First-principles data

Crystal & Symmetry & Method & Elastic constant C13 [GPa] & Elastic constant C33 [GPa] & Elastic constant C44 [GPa] & Poisson's ratio (Hill average) & Longitudinal speed of sound in a polycrystal [km/s] & Transverse speed of sound in a polycrystal [km/s] \\
\hline
ZrPd₃ & No. 139 & SOGGA & 161.3 & 280.4 & 109.1 & 0.316 & 5.313 & 2.757 \\